DFT results

We ran r2SCAN on MnFeIr$_{4}$ (space group No. 99) and found that its formation energy from the elements is -0.18 eV per atom.

We ran r2SCAN+rVV10 on ZrBBi (space group No. 164) and found that its formation energy from the elements is -0.66 eV per atom.